Computed values

Nb$_2$W$_2$Te$_5$Se$_3$ (Pm) by rVV10 → mean distance d$_{avg}$ of the 6 nearest atoms from the Nb site 2.737 Å
Cr3Co6InGa2 (Immm) by SevenNet-0 (machine-learned potential) → aggregate shear-wave velocity V$_S$ 1.833 km s⁻¹, θ$_D$ from the mean sound velocity 268.9 K
GaInSc$_4$N$_6$ (C2/m) by DFT-r2SCAN → hole effective mass m$_h$* harmonically averaged over directions 0.566 m₀
MoCs$_2$OF$_5$ (I4mm), biaxially strained by -1.2% in the (001) plane by DFT-r2SCAN → net magnetic moment μ 0.11 μ_B/atom
MoCs$_2$O$_2$S$_2$ (C2/c), biaxially strained by -2.4% in the (001) plane by DFT-r2SCAN → average volume per atom 28.2 Å³/atom
Ga$_2$BP$_3$ (Imm2) by DFT (LDA) (remark: doubtful: it includes the strain energy of another functional's geometry) → ΔH$_f$ -0.27 eV/atom
SnHfS$_2$Te$_2$ (P3m1), under uniaxial strain of +1% in the [11$\bar{2}$0] direction by HISS → density of states within about 0.2 eV of the Fermi energy 0.088 states/eV per atom
PdMgSrSi$_2$ (F222) by WC → density of states within about 0.4 eV of the Fermi energy 0.353 states/eV per atom